Computed values

HISS run on copper indium germanide Cu9In2Ge (P4/mmm, tetragonal) finished: volume per atom = 13.6 Å³/atom
LDA run on BeNa2GeO4 (I-4) finished: harmonic mean of the directional hole effective masses = 2.014 m_e